| crystal | symmetry | method | result |
|---|---|---|---|
| AgV2S4 | C2/m | r2SCAN + SOC | magnetocrystalline anisotropy constant 0.064 MJ/m³; magnetocrystalline anisotropy energy 0.025 meV per magnetic atom; magnetic anisotropy field H_K 0.59 T; magnetic hardness parameter √(K/(μ₀M_s²)) 1.03; theoretical (BH)_max 15 kJ/m³ |
| Y2NiCoO6 | R-3 | r2SCAN | Curie temperature T_C 259 K; magnetic transition temperature (MFA) 374 K; T_CW 356 K; bandwidth of spin-wave excitations 278 meV; stiffness constant D in the magnon dispersion E = Dq² 258 meV Å²; exchange stiffness 2.9 pJ/m |